Computed values

Calculations on Mn_Sc substitutional defect at the Σ3 (112)/[1-10] symmetric tilt GB in L1₂ Al3Sc (0.61 solute atoms per nm²) with r2SCAN + Landauer transport (remark: this method missed its lab check on pure metals' clean boundaries; what a magnetic solute adds depends strongly on the functional; may not be converged) yield an increase in resistance-area product over the clean boundary of 0.070 fΩ m², a RA product of 1.85 fΩ m², a mean electron reflectance of 51.0 % and a conductance per area from the Landauer formula of 0.2755 ×10¹⁵ S/m².
With CCSD(T)//ωB97X-D3(BJ), we obtain for the gas-phase dissociative electron attachment e⁻ + Ru(allyl)I(CO) → Ru(allyl)I⁻ + CO (remark: not checked against measurements; some of this molecule's thresholds have a large triples correction) a minimum energy thermochemically required for the reaction at 0 K of 0.14 eV.
Calculations on the reaction Hf* + F* + Hdmae(g) → Hf(dmae)* + HF(g) (dmae = 2-dimethylaminoethoxide) at a top Hf atom (originally bonded to 6 F) on HfF4(100) (1.52 nm² cell) with RPBE//r2SCAN+rVV10 (remark: not checked against measurements) yield a reaction energy of ligand uptake of 0.01 eV.
With r2SCAN+rVV10, we obtain for one Ne atom in amorphous InGaZnO4 network (at one cell's bottleneck, in a ring of 2 Ga, 3 In, 1 Zn and 6 O atoms, centred 1.75 Å from the nearest atom of the undisturbed glass, closest contact Ne to O 2.27 Å) (remark: a learned potential made the glass; bonds of the glass change; a lower path may be missing) a hop length of 2.8 Å, a maximum host-atom displacement between the endpoints of the migration step of 1.7 Å, an E_m of that single hop from its higher-energy site (coarser settings) of 0.47 eV and a saddle-point energy of that single hop relative to its lower-energy endpoint (lower-precision settings) of 1.06 eV.
With r²SCAN, we obtain for C on As's site next to interstitial H in zinc-blende AlAs in F-43m (charge -2, C2v symmetry, local vibrational mode: the 4th highest of 14) a mode frequency (harmonic) of 688 cm^-1 and a harmonic vibrational wavenumber after ¹²C → ¹³C isotopic substitution of the defect's C of 666 cm^-1.
Calculations on the Si3H8* → SiH3SiH2SiH2* + H* step on Si-terminated CoSi2(111) at a 1,4-diisopropyl-1,4-diazabutadiene (iPr-dad) precoverage of 0.7 nm⁻² (1.49 nm² cell, iPr-dad: 1,4-diisopropyl-1,4-diazabutadiene) with harmonic transition-state theory on optB88-vdW//rev-vdW-DF2 (remark: the same calculation in rev-vdW-DF2 missed its lab check on clean surfaces' barriers) yield a log10(k_f/s⁻¹) at 200 °C of 6.7, a log10(k_f/s⁻¹) at 300 °C of 7.8, a log10(k_f/s⁻¹) at 400 °C of 8.5 and a log10 of the reactive sticking probability at 300 °C, assuming no blocking by the layer of -1.9.
With LAK ΔSCF on r2SCAN geometries, we obtain for a Ga atom (with a share of the trapped electrons; neighbours O at 1.90, 1.90 and 1.94 Å; H at 2.13 Å; nearest metal Ga at 2.41 Å; 1.68 Å from the defect) at an O vacancy holding one H (charge -1; as H on metal; the missing O was bonded to 3 Ga; nearest metals Ga at 1.7 Å, Ga at 1.7 Å, Ga at 2.0 Å, Ga at 3.3 Å and Ga at 3.3 Å) in amorphous form of Ga2O3 (remark: not checked against measurements; a learned potential made the glass; metals trap two of the electrons; without the cell's charged background, about 0.2 eV higher per unit of positive charge) a XPS chemical shift ΔE_b of the Ga 2p level relative to its mean in the defect-free film of -1.01 eV.
Calculations on S randomly substituted for Al in tetragonal Al2Cu in I4/mcm (11.9 per 100 lattice sites, or 18% of the Al sites) with GGA-PBEsol (remark: the lattice partly rebuilt itself on relaxing) yield a typical nearest-neighbor distance d(S–S) of 3.30 Å, a typical d_NN(S→Cu) of 2.38 Å, a typical d_NN(S→Al) of 2.38 Å, a typical nearest-neighbor distance d(Cu–Cu) of 2.45 Å, a typical d_NN(Cu→Al) of 2.48 Å and a typical nearest-neighbor distance d(Al–Al) of 2.73 Å.
With r2SCAN-D4//ωB97X-D3(BJ), we obtain for the gas-phase oxidative addition Rh(acac)(cod) + N2H4 → Rh(acac)(NH2)2(cod) (acac: acetylacetonate, cod: 1,5-cyclooctadiene) (remark: the same calculation in ωB97M-V missed its lab check on transition metals' reaction enthalpies) a Δ_rH(298 K) of -4.2 kJ mol⁻¹.
With r²SCAN, we obtain for amorphous SiOₓ (x = 1.75) containing one interstitial Co atom (charge +2, mean over cells' lowest sites) (remark: this method missed its lab check; the glass is a bond-switching model) a distance between Co and the closest atom of 1.97 Å.
Calculations on an O vacancy in amorphous In-Ge oxide (In:Ge = 5:1) (mean over sites) with DD-PBE0 (remark: a learned potential made the glass; leaves out levels buried in the valence band, so may be too shallow; some of its traps are shallow in r2SCAN, and may ionise in a larger cell) yield a position of the filled Kohn-Sham defect state relative to the CBM, q = 0 of -1.80 eV.
With r²SCAN, we obtain for (211) cleavage of cubic OSr in Fm-3m (cut between atomic planes 1.05 Å apart, with Sr and O outermost on both sides) a largest site magnetic moment with the two halves pulled rigidly apart by 3.6 Å of 0.14 μB and a largest magnetic moment on any atom after complete rigid separation of 0.38 μB.
With HSE06-D3(BJ)//r2SCAN+rVV10, we obtain for the reaction Al(NMe3)* + NMe3(g) → Al(NMe3)2* at a top Al atom (originally bonded to 3 F and 3 O) on fluorinated α-Al2O3(0001), with 10.2 F per nm² (in a rebuilt form of the surface, 1.37 nm² cell) (remark: not checked against measurements; a state may be metastable; the surface has many rebuilt forms, and lower ones may exist) a reaction energy of ligand uptake of -0.33 eV.
Calculations on the gas-phase reaction LaCp2(nPr) → LaCp2 + nPr with a collision-limit estimate on r2SCAN-D4//PBE0-D3(BJ) (remark: not checked against measurements) yield a log10(k∞,max/s⁻¹) at 200 °C of -5.8, a log10(k∞,max/s⁻¹) at 300 °C of -1.2 and a log10(k∞,max/s⁻¹) at 400 °C of 2.0.
Calculations on Be diffusing by the vacancy mechanism in cubic AlOs in Pm-3m (on Al's site, paired with a vacancy of Al) with PBEsol on r2SCAN geometries (remark: the same calculation in r2SCAN missed its lab check; an upper bound) yield an activation energy of diffusion at a fixed vacancy concentration of 3.61 eV.
With rev-vdW-DF2, we obtain for the band of the bend of OH bonded to Si (the lower in wavenumber of 2 such; 3 modes per cell) at the reacting site after the step In-O-H* + HfCl4 → In-O-HfCl3* + HCl (earlier: InMe3 binds at O-H and loses Me as CH4, then H2O replaces the grafted group's Me with OH, releasing CH4 (twice)) on (101) surface of α-cristobalite SiO2 with 4.9 Q³ silanols/nm² (1.6 nm² cell) (remark: such values missed their lab check in r2SCAN+rVV10; the product may have lower forms) an intensity-weighted band centre (harmonic) of 865 cm^-1.
Calculations on the reaction MoCp2Cl2* → Mo(cyclo[CCHCHCHCH])CpCl2* + H* on Mo(110) precovered with 14.3 Zn per nm² (1.75 nm² cell) with harmonic transition-state theory on rev-vdW-DF2 (remark: this method missed its lab check on clean surfaces' barriers; the barrier may be too high, as the path starts above the reactants' lowest state; may be too fast, as any rise to the separated fragments isn't counted) yield a log10(k_f/s⁻¹) at 200 °C of 1.7, a log10(k_f/s⁻¹) at 300 °C of 3.5, a log10(k_f/s⁻¹) at 400 °C of 4.9 and a log10 γ at 300 °C, γ = reaction probability per gas-surface collision of -3.2.
With ωB97M-V//ωB97X-D3(BJ), we obtain for the gas-phase dissociative electron attachment e⁻ + Ti(OMe)4(AsH3) → Ti(OMe)4⁻ + AsH3 (remark: not checked against measurements) a minimum energy thermochemically required for the reaction at 0 K of -0.38 eV.
With PBEsol on rescaled r2SCAN geometries, we obtain for a suspended 2.04 nm diameter [100]-oriented nanowire of cubic Ir in Fm-3m (88 atoms per repeat) (remark: not checked against measurements) an E − E_bulk per atom at 0 K of 0.607 eV per atom and a surface excess energy based on nominal area at 0 K of 3.50 J/m2.
With HSE, we obtain for N on O's site in anatase TiO2 in I41/amd (net spin 0 μB at charge +5 and 1 μB at charge +4) (remark: it has rearranged away from the named sites; one charge is never the lowest (negative U); the host also self-traps holes; such barriers missed their lab check, and real ones can be far lower) a classical h⁺ capture barrier (CCD curve crossing, q_initial = +4) of 0.11 eV.
With RPBE on r2SCAN geometries, we obtain for a substitutional Cu impurity at the Au site (Cu_Au) in cubic Al2Au in Fm-3m (remark: not checked against measurements) a dissolution energy of Cu with elemental bulk Cu and Au as reference states of 0.80 eV.
Calculations on Zn diffusing by the vacancy mechanism in orthorhombic RhSi in Pnma (on Si's site, paired with a vacancy of Si, axes b < a < c) with PBEsol on r2SCAN geometries (remark: the same calculation in r2SCAN missed its lab check) yield an activation energy of diffusion at a fixed vacancy concentration of 0.66 eV.
Calculations on AlI3* → AlI2* + I* on NiAl(110) (Al/Ni-terminated) with 2.4 nm⁻² of preadsorbed acetylacetonate (1.64 nm² cell, acac: acetylacetonate) with harmonic transition-state theory on optB88-vdW//rev-vdW-DF2 (remark: the same calculation in rev-vdW-DF2 missed its lab check on clean surfaces' barriers; the saddle has no imaginary mode on a rigid slab; DFT didn't follow the whole path; may be too fast, as any rise to the separated fragments isn't counted) yield a log10 of the reactive sticking probability at 300 °C, assuming no blocking by the layer of 0.0.
Calculations on P on Si's site in ZrSiO4 in I41/amd (charge 0, spin 1/2, about Cs symmetry, nucleus: O with 1 Si at 1.61 Å and 2 Zr at 2.19 to 2.21 Å, 2.21 Å from the atom with the most spin, mean of 2 alike) with HSE (remark: this charge is never the stable one; the sign means little, as η is near 1) yield a ¹⁷O NQCC of -2.71 MHz and a η of 0.93.